Ga₂O₃ in the amorphous state, Ga atom (bonded to 5 O; 3.80 Å from the defect) at an O vacancy holding two H (charge 0; as two H on metals; the missing O was bonded to 3 Ga; nearest metals Ga at 1.8 Å, Ga at 1.9 Å, Ga at 2.0 Å, Ga at 2.8 Å and Ga at 3.2 Å)
functional: r2SCAN
remark: not checked against measurements; a learned potential made the glass; with the core hole its sign may differ
initial-state Ga 1s binding-energy shift (relative to its element's mean in the defect-free film): 0.07 eV
initial-state Ga 1s binding-energy shift (relative to the same atom without the defect): 0.07 eV

amorphous In-Ga-Zn-O (In:Ga:Zn = 2:1:1), Ga atom (bonded to 5 O; 2.83 Å from the defect) at an O vacancy holding one H (charge -1; as H on metal; the missing O was bonded to 3 In and 1 Zn; nearest metals Zn at 1.7 Å, In at 1.9 Å, In at 2.0 Å, In at 2.4 Å and Ga at 3.7 Å)
functional: r2SCAN
remark: not checked against measurements; a learned potential made the glass; it may ionize in a larger cell; metals trap two of the electrons, and in HSE06 such forms are almost never as stable as charge +1; without the cell's charged background, about 0.2 eV higher per unit of positive charge; with the core hole its sign may differ
initial-state Ga 1s binding-energy shift (relative to its element's mean in the defect-free film): 0.17 eV
initial-state Ga 1s binding-energy shift (relative to the same atom without the defect): -0.05 eV